indium gallium phosphide (InGa5P6) (R3, No. 146); PBEsol; reciprocal of the direction-averaged inverse hole effective mass: 0.242 mₑ; polycrystalline shear modulus in the Voigt-Reuss-Hill approximation: 47.69 GPa; polycrystalline Young's modulus (Hill): 119.5 GPa; stiffness matrix element C11: 150.3 GPa; stiffness matrix element C12: 52.93 GPa